Calculations on Y3Si (space group Pnma) with r²SCAN yield a 4d orbital population per Y atom (occupied states) of 2.0, an Y 4d-band center vs. E_F (occupied states) of -1.30 eV, a 3p orbital population per Si atom (occupied states) of 3.3 and a Si 3p-band center vs. E_F (occupied states) of -2.19 eV.
Calculations on Y3InC3 (space group Pmma) with r²SCAN yield a 2p orbital population per C atom (occupied states) of 3.2 and a C 2p-band center vs. E_F (occupied states) of -3.83 eV.
Calculations on AgPtSbS3 (space group P2_12_12_1) with r²SCAN yield a 5p orbital population per Sb atom (occupied states) of 2.4, a 3p orbital population per S atom (occupied states) of 4.6 and a mean energy of the filled sulfur 3p states measured from the valence band edge of -3.73 eV.
With r²SCAN, we obtain for LaAg2In2 (space group I4/mmm) a 5s orbital population per In atom (occupied states) of 1.2, an In 5s-band center vs. E_F (occupied states) of -5.81 eV, a 5p orbital population per In atom (occupied states) of 2.5 and an In 5p-band center vs. E_F (occupied states) of -2.16 eV.